First-principles data

Compound  Space group  Case  Functional  Remark  Theoretical bandgap energy [eV]
GeSi₂O₆  No. 21  uniaxial ε_[100] = +1%, ε⊥ = 0  HSE06@PBE  doubtful: the step to a band edge, which was taken from another method's bands, may not hold here  6.63